DFT results

bare MgO(100) surface, surface Mg atom (bonded to 5 O, and to S of the adsorbate; 0.1 Å above the adsorbate-free surface's top heavy atom) beside reacted H2S (split into SH (on Mg) and H (on O)), at a coverage of 0.71/nm² | r2SCAN ΔSCF on r2SCAN+rVV10 geometries (remark: its lab check passed, but had no case like this; other products may be lower) | Mg 2p3/2 binding energy shift relative to the substrate peak 0.55 eV | Mg 2p3/2 initial-state shift vs. the substrate line 0.43 eV | relaxation contribution to the Mg 2p3/2 chemical shift with respect to the substrate peak 0.12 eV